When the reaction AlF* → Al* + F* on the Al/Co-terminated CoAl(110) surface is calculated with harmonic transition-state theory on r2SCAN+rVV10//rev-vdW-DF2 (remark: the same calculation in rev-vdW-DF2 missed its lab check on barriers; the slab's lower magnetic state isn't used), the log10 of the forward rate constant in s⁻¹ at 200 °C is -3.9, the log10 of the forward rate constant in s⁻¹ at 300 °C is -1.1, the log10 of the forward rate constant in s⁻¹ at 400 °C is 0.9, the log10(k_rev/s⁻¹) at 300 °C, per site at unit coverages is 11.3 and the log10 of the reaction probability per gas-surface collision at 300 °C is 0.0.
We ran r2SCAN ΔSCF on r2SCAN+rVV10 geometries on a Si atom (in C2H6ClSi; bonded to 2 C and Cl, and to O of the surface) of the adsorbed product of the step O-H* + SiMe3Cl → O-SiMe2Cl* + CH4 on SiO2(101) (α-cristobalite, single SiOH: 4.9 nm⁻²) (θ = 0.61 nm⁻²) (remark: its lab check passed, but had no case like this; the product may have lower forms) and found that its Si 2p3/2 core-level binding energy (CLBE, from the surface's pre-adsorption vacuum level, aligned to one measured peak) is 107.83 eV, its Si 2p3/2 chemical shift referenced to the substrate's own Si 2p3/2 line is -0.82 eV, its initial-state contribution to the substrate-referenced silicon 2p3/2 binding-energy shift is -0.55 eV and its Si 2p3/2 core-level shift from the substrate line (final-state part only) is -0.27 eV.
We ran B3LYP-D4/C-PCM with 12 explicit outer waters on [MoO2(C4H5O6)(OH)(H2O)] in water (octahedral, singlet, ligand bound by 1 alcohol OH and 1 carboxyl O, protonated at alcohol O, carboxyl O and coordinated alcohol O; ligand, in any protonation state: L-tartrate) and found that its average distance from molybdenum to the coordinated carboxyl oxygen is 2.043 Å, its mean bond length from Mo to the ligand's alcohol OH is 2.245 Å, its mean Mo–O(oxido) bond length is 1.703 Å, its d_avg(Mo–OH) is 1.905 Å, its average Mo–OH₂ bond length is 2.369 Å and its total number of HBs donated to the outer solvating waters is 4.
We ran r2SCAN+rVV10 on a free-standing (101) film of 8 cation layers cut from non-polar orthorhombic (Pbcn) Hf0.5Zr0.5O2 (indexed on a 4.9 × 5.7 × 5.2 Å cell, Hf and Zr in alternate planes, bare) (remark: not checked against measurements; it may have no barrier to the lower form; only metastable) and found that its ECN of cation layer 7 from the higher-vacuum-level face is 5.8 and its ECN of cation layer 8 from the higher-vacuum-level face is 5.1.